Simulation summary

CaCuZn3Al (space group P-6m2) by phonons alone in r2SCAN, at 300 K -> r2SCAN electron mean free path at 300 K 9.3 nm
orthorhombic Ga3Zn3Zr2 (space group Fmmm) by phonons alone in r2SCAN, at 300 K -> r2SCAN electron mean free path at 300 K 15.8 nm
cubic IrSrAs (space group P213) by phonons alone in r2SCAN, at 300 K -> r2SCAN electron mean free path at 300 K 9.6 nm
SrPdSi3 (space group I4mm) by phonons alone in r2SCAN, at 300 K -> r2SCAN electron mean free path at 300 K 7.1 nm
tetragonal Os2BaP2 (space group I4/mmm) by phonons alone in r2SCAN, at 300 K -> r2SCAN electron mean free path at 300 K 8.5 nm
tetragonal BeLiGe (space group P4/nmm) by phonons alone in r2SCAN, at 300 K -> r2SCAN electron mean free path at 300 K 5.6 nm
tetragonal Ir2CsAs2 (space group I4/mmm) by phonons alone in r2SCAN, at 300 K -> r2SCAN electron mean free path at 300 K 10.7 nm
tetragonal Be5Pd3 (space group P4/mmm) by phonons alone in r2SCAN, at 300 K -> r2SCAN electron mean free path at 300 K 9.4 nm